Mg3Au2In (Pmc2_1) / DFT (r2SCAN) / gold 5d density of states at the Fermi energy per eV per gold atom: 0.045 / indium 5s density of states at the Fermi energy per eV per indium atom: 0.12 / indium 5p density of states at the Fermi energy per eV per indium atom: 0.43
Ba3MgIr2O9 (P-3m1) / DFT (r2SCAN) / barium 5d density of states at the Fermi energy per eV per barium atom: 0.025 / iridium 5d density of states at the Fermi energy per eV per iridium atom: 0.63 / oxygen 2p density of states at the Fermi energy per eV per oxygen atom: 0.14
Ba2Pd (P6_3mc) / r2SCAN+rVV10 / barium 5d density of states at the Fermi energy per eV per barium atom: 0.44 / palladium 4d density of states at the Fermi energy per eV per palladium atom: 0.023
NiPt12Cu3 (P4/mmm) / DFT (r2SCAN) / nickel 3d density of states at the Fermi energy per eV per nickel atom: 1.29 / platinum 5d density of states at the Fermi energy per eV per platinum atom: 0.80 / copper 3d density of states at the Fermi energy per eV per copper atom: 0.23
InRh3Te5 (P2/m) / DFT (r2SCAN) / indium 5s density of states at the Fermi energy per eV per indium atom: 0.034 / indium 5p density of states at the Fermi energy per eV per indium atom: 0.19 / rhodium 4d density of states at the Fermi energy per eV per rhodium atom: 0.50 / tellurium 5s density of states at the Fermi energy per eV per tellurium atom: 0.059 / tellurium 5p density of states at the Fermi energy per eV per tellurium atom: 0.28
Mg8Ir2In (Cm) / DFT (r2SCAN) / iridium 5d density of states at the Fermi energy per eV per iridium atom: 0.42 / indium 5s density of states at the Fermi energy per eV per indium atom: 0.041 / indium 5p density of states at the Fermi energy per eV per indium atom: 0.71
Mn2Ni5Al (Fmmm) / DFT (r2SCAN) / manganese 3d density of states at the Fermi energy per eV per manganese atom: 0.26 / nickel 3d density of states at the Fermi energy per eV per nickel atom: 0.91 / aluminum 3p density of states at the Fermi energy per eV per aluminum atom: 0.18
NiIr5 (Amm2) / DFT (r2SCAN) / nickel 3d density of states at the Fermi energy per eV per nickel atom: 1.02 / iridium 5d density of states at the Fermi energy per eV per iridium atom: 0.96
ThTl (Pbcm) / DFT (r2SCAN) / thorium 6d density of states at the Fermi energy per eV per thorium atom: 0.92 / thorium 5f density of states at the Fermi energy per eV per thorium atom: 0.27 / thallium 6s density of states at the Fermi energy per eV per thallium atom: 0.015 / thallium 6p density of states at the Fermi energy per eV per thallium atom: 0.38
YPdCuSn (F-43m) / DFT (r2SCAN) / yttrium 4d density of states at the Fermi energy per eV per yttrium atom: 0.57 / palladium 4d density of states at the Fermi energy per eV per palladium atom: 0.17 / copper 3d density of states at the Fermi energy per eV per copper atom: 0.088 / tin 5s density of states at the Fermi energy per eV per tin atom: 0.021 / tin 5p density of states at the Fermi energy per eV per tin atom: 0.27
ordered YSe0.25S0.75 (Pm-3m) / DFT (r2SCAN) / yttrium 4d density of states at the Fermi energy per eV per yttrium atom: 0.75 / selenium 4p density of states at the Fermi energy per eV per selenium atom: 0.074 / sulfur 3p density of states at the Fermi energy per eV per sulfur atom: 0.078
BaMg2PdGa (P4/mmm) / DFT (r2SCAN) / barium 5d density of states at the Fermi energy per eV per barium atom: 0.62 / palladium 4d density of states at the Fermi energy per eV per palladium atom: 0.14 / gallium 4s density of states at the Fermi energy per eV per gallium atom: 0.017 / gallium 4p density of states at the Fermi energy per eV per gallium atom: 0.42
Y6RuIn2 (Pmm2) / DFT (r2SCAN) / yttrium 4d density of states at the Fermi energy per eV per yttrium atom: 1.01 / ruthenium 4d density of states at the Fermi energy per eV per ruthenium atom: 0.53 / indium 5s density of states at the Fermi energy per eV per indium atom: 0.032 / indium 5p density of states at the Fermi energy per eV per indium atom: 0.60
Y2Zn3Si (Pmm2) / DFT (r2SCAN) / yttrium 4d density of states at the Fermi energy per eV per yttrium atom: 1.09 / zinc 3d density of states at the Fermi energy per eV per zinc atom: 0.015 / silicon 3p density of states at the Fermi energy per eV per silicon atom: 0.13
BaPd4In2 (I4/mcm) / DFT (r2SCAN) / barium 5d density of states at the Fermi energy per eV per barium atom: 0.47 / palladium 4d density of states at the Fermi energy per eV per palladium atom: 0.27 / indium 5s density of states at the Fermi energy per eV per indium atom: 0.13 / indium 5p density of states at the Fermi energy per eV per indium atom: 0.61
Zr2IrSi2 (P4/mbm) / DFT (r2SCAN) / zirconium 4d density of states at the Fermi energy per eV per zirconium atom: 0.73 / iridium 5d density of states at the Fermi energy per eV per iridium atom: 0.42 / silicon 3p density of states at the Fermi energy per eV per silicon atom: 0.086
Y5Ru3 (C2/m) / DFT (r2SCAN) / yttrium 4d density of states at the Fermi energy per eV per yttrium atom: 0.44 / ruthenium 4d density of states at the Fermi energy per eV per ruthenium atom: 0.46
AgAu8Ga6 (R-3) / DFT (r2SCAN) / silver 4d density of states at the Fermi energy per eV per silver atom: 0.044 / gold 5d density of states at the Fermi energy per eV per gold atom: 0.079 / gallium 4s density of states at the Fermi energy per eV per gallium atom: 0.10 / gallium 4p density of states at the Fermi energy per eV per gallium atom: 0.31
Sr2Pd6CuGe (C2/m) / DFT (r2SCAN) / strontium 4d density of states at the Fermi energy per eV per strontium atom: 0.19 / palladium 4d density of states at the Fermi energy per eV per palladium atom: 0.19 / copper 3d density of states at the Fermi energy per eV per copper atom: 0.10 / germanium 4s density of states at the Fermi energy per eV per germanium atom: 0.055 / germanium 4p density of states at the Fermi energy per eV per germanium atom: 0.53
Mg8NiRh2 (C2/m) / DFT (r2SCAN) / nickel 3d density of states at the Fermi energy per eV per nickel atom: 0.51 / rhodium 4d density of states at the Fermi energy per eV per rhodium atom: 0.33
Ca4PtAu (P4/mmm) / DFT (r2SCAN) / calcium 3d density of states at the Fermi energy per eV per calcium atom: 0.27 / platinum 5d density of states at the Fermi energy per eV per platinum atom: 0.056 / gold 5d density of states at the Fermi energy per eV per gold atom: 0.021
ZrNi4Al3 (R-3m) / DFT (r2SCAN) / zirconium 4d density of states at the Fermi energy per eV per zirconium atom: 1.08 / nickel 3d density of states at the Fermi energy per eV per nickel atom: 0.54 / aluminum 3p density of states at the Fermi energy per eV per aluminum atom: 0.27
Zr4As3 (I-43d) / DFT (r2SCAN) / zirconium 4d density of states at the Fermi energy per eV per zirconium atom: 0.90 / arsenic 4s density of states at the Fermi energy per eV per arsenic atom: 0.011 / arsenic 4p density of states at the Fermi energy per eV per arsenic atom: 0.13
ScCu3Ge2 (C2/m) / DFT (r2SCAN) / scandium 3d density of states at the Fermi energy per eV per scandium atom: 0.51 / copper 3d density of states at the Fermi energy per eV per copper atom: 0.10 / germanium 4s density of states at the Fermi energy per eV per germanium atom: 0.031 / germanium 4p density of states at the Fermi energy per eV per germanium atom: 0.30